DFT results

Formula  Space group  System  Method  Average nearest-neighbor distance d(Gd–O) [Å]  Average nearest-neighbor distance d(Y–O) [Å]
Gd0.75Y0.25NbO4  C2/c  random alloy  DFT (r2SCAN)  2.39  2.37